r²SCAN+U gives K2Zn4Mn2Si4O15 (No. 44) (temperature: 300 K) a lattice thermal conductivity along the a axis of 1.2 W/m-K, a κ_lat (b axis) of 1.0 W/m-K and a lattice thermal conductivity along the c axis of 1.6 W/m-K. DFT-r2SCAN gives Cu4PtO5 (No. 10) (temperature: 300 K) a lattice thermal conductivity along the a axis of 34 W/m-K, a κ_lat (b axis) of 28 W/m-K and a lattice thermal conductivity along the c axis of 33 W/m-K. DFT-r2SCAN gives YCrOTe2 (No. 12) (temperature: 600 K) (remark: metallic, and in good metals electrons carry most of the heat; the lattice part leaves out scattering by electrons, so may be too high) a phonon thermal conductivity of 1.6 W/m-K, a κL (isotopically pure) of 1.7 W/m-K, a phonon thermal conductivity for a grain size of 100 nm of 1.4 W/m-K, a lattice contribution to the thermal diffusivity of 0.88 mm²/s, a volumetric specific heat at constant volume of 1.87 MJ/(m³ K) and a Cv-weighted anharmonic phonon linewidth as % of frequency of 4.0. r²SCAN+U gives MgNi2O4 (No. 141) (temperature: 300 K) a lattice thermal conductivity along the a axis of 24 W/m-K, a κ_lat (b axis) of 24 W/m-K and a lattice thermal conductivity along the c axis of 19 W/m-K. DFT-r2SCAN predicts that CdGa4As4Se (No. 160) (temperature: 300 K) has a phonon thermal conductivity of 12 W/m-K, a κL (isotopically pure) of 12 W/m-K, a phonon thermal conductivity for a grain size of 100 nm of 6.4 W/m-K, a lattice contribution to the thermal diffusivity of 7.1 mm²/s, a volumetric specific heat at constant volume of 1.63 MJ/(m³ K) and a Cv-weighted anharmonic phonon linewidth as % of frequency of 0.86. DFT-r2SCAN gives BiMnS2Cl (No. 62) (temperature: 300 K) a lattice thermal conductivity along the a axis of 1.2 W/m-K, a κ_lat (b axis) of 2.0 W/m-K and a lattice thermal conductivity along the c axis of 0.92 W/m-K. r²SCAN+U gives kutnohorite CaMn(CO3)2 (temperature: 600 K) a phonon thermal conductivity of 2.4 W/m-K, a κL (isotopically pure) of 2.4 W/m-K, a phonon thermal conductivity for a grain size of 100 nm of 2.2 W/m-K, a lattice contribution to the thermal diffusivity of 0.79 mm²/s, a volumetric specific heat at constant volume of 3.06 MJ/(m³ K) and a Cv-weighted anharmonic phonon linewidth as % of frequency of 5.7. DFT-r2SCAN predicts that BaBOF3 (No. 14) (temperature: 300 K) has a phonon thermal conductivity of 2.0 W/m-K, a κL (isotopically pure) of 2.1 W/m-K, a phonon thermal conductivity for a grain size of 100 nm of 1.8 W/m-K, a lattice contribution to the thermal diffusivity of 0.89 mm²/s, a volumetric specific heat at constant volume of 2.30 MJ/(m³ K) and a Cv-weighted anharmonic phonon linewidth as % of frequency of 3.0. DFT-r2SCAN predicts that RbSm3F10 (Fm-3m) (at 600 K) has a phonon thermal conductivity of 1.6 W/m-K, a κL (isotopically pure) of 1.6 W/m-K, a phonon thermal conductivity for a grain size of 100 nm of 1.3 W/m-K, a lattice contribution to the thermal diffusivity of 0.58 mm²/s, a volumetric specific heat at constant volume of 2.68 MJ/(m³ K) and a Cv-weighted anharmonic phonon linewidth as % of frequency of 7.9. r²SCAN+U gives RbV(SO4)2 (No. 148) (temperature: 600 K) a lattice thermal conductivity along the a axis of 1.7 W/m-K, a κ_lat (b axis) of 1.7 W/m-K and a lattice thermal conductivity along the c axis of 0.72 W/m-K. DFT-r2SCAN gives La2TeF4 (No. 166) (temperature: 600 K) a phonon thermal conductivity of 1.5 W/m-K, a κL (isotopically pure) of 1.5 W/m-K, a phonon thermal conductivity for a grain size of 100 nm of 1.3 W/m-K, a lattice contribution to the thermal diffusivity of 0.66 mm²/s, a volumetric specific heat at constant volume of 2.24 MJ/(m³ K) and a Cv-weighted anharmonic phonon linewidth as % of frequency of 7.7. DFT-r2SCAN gives CdBeS2 (No. 122) (temperature: 300 K) a lattice thermal conductivity along the a axis of 9.9 W/m-K, a κ_lat (b axis) of 9.9 W/m-K and a lattice thermal conductivity along the c axis of 7.3 W/m-K. r²SCAN+U gives Fe2GeO4 (iron(II) orthogermanate) (No. 88) (temperature: 600 K) a lattice thermal conductivity along the a axis of 6.7 W/m-K, a κ_lat (b axis) of 6.7 W/m-K and a lattice thermal conductivity along the c axis of 6.3 W/m-K. DFT-r2SCAN predicts that MgP2 (No. 33) (temperature: 300 K) has a lattice thermal conductivity along the a axis of 11 W/m-K, a κ_lat (b axis) of 12 W/m-K and a lattice thermal conductivity along the c axis of 15 W/m-K. r²SCAN+rVV10 gives NaSmSe2 (No. 166) (temperature: 300 K) a phonon thermal conductivity of 3.6 W/m-K, a κL (isotopically pure) of 3.7 W/m-K, a phonon thermal conductivity for a grain size of 100 nm of 2.8 W/m-K, a lattice contribution to the thermal diffusivity of 2.3 mm²/s, a volumetric specific heat at constant volume of 1.53 MJ/(m³ K) and a Cv-weighted anharmonic phonon linewidth as % of frequency of 1.7. r²SCAN+U gives La2CuFeO6 (R-3) (at 300 K) a phonon thermal conductivity of 2.7 W/m-K, a κL (isotopically pure) of 2.7 W/m-K, a phonon thermal conductivity for a grain size of 100 nm of 2.5 W/m-K, a lattice contribution to the thermal diffusivity of 0.94 mm²/s, a volumetric specific heat at constant volume of 2.89 MJ/(m³ K) and a Cv-weighted anharmonic phonon linewidth as % of frequency of 3.7.